DFT results

Task: estimate the RPBE//rev-vdW-DF2 result for AlI adsorbed on Al/Rh-terminated RhAl(110) precovered with 7.9 P per nm² (1.01 nm² cell) (remark: the same calculation in rev-vdW-DF2 missed its lab check on clean surfaces; the surface itself rearranges; the layer rearranges into a lower form than its reference; the search may have missed a lower arrangement of the layer).
Answer: adsorption energy E_ads (negative = bound) -1.60 eV and adsorption energy relative to that on the clean surface (positive = destabilized) 1.09 eV